First-principles data

At the PBEsol level, Pd2AgSn (Pmmm) shows a ΔEf of -0.35 eV atom⁻¹. At the r2SCAN level, SrPbLa2CoTe2O12 (R3) shows a ΔEf of -2.18 eV atom⁻¹. At the MACE-MPA-0 (machine-learned potential) level, BaGaBO4 (Pnma) shows a ΔEf of -2.55 eV atom⁻¹. According to PBEsol, Ni2AuAgSn4 (P2/m) has a ΔEf of -0.22 eV atom⁻¹. At the PBEsol level, Mo2Co3 (R-3m) shows a ΔEf of 0.21 eV atom⁻¹. According to PET-OMat-S (machine-learned potential), FeRh3Al2 (P4/mmm) has a ΔEf of -0.75 eV atom⁻¹. At the PET-OMat-S (machine-learned potential) level, YNi2Ge2 (I4/mmm) shows a ΔEf of -0.69 eV atom⁻¹. According to r2SCAN-L, ordered Zr0.2Ti0.8Se2 (P-3m1) (remark: doubtful: it includes the strain energy of another functional's geometry) has a ΔEf of -1.28 eV atom⁻¹. At the HSE06 level, ZrSi3C2Ge2 (P-4m2) (remark: doubtful: it includes the strain energy of another functional's geometry) shows a ΔEf of 0.04 eV atom⁻¹. According to rev-vdW-DF2, SnRe2S5Te (P3m1) has a ΔEf of -0.19 eV atom⁻¹. According to SevenNet-0 (machine-learned potential), Na2LaYSe4 (P2/m) has a ΔEf of -1.74 eV atom⁻¹. At the PET-OMAD-S (machine-learned potential) level, Ca4SbS2Cl (I4/mmm) shows a ΔEf of -1.82 eV atom⁻¹.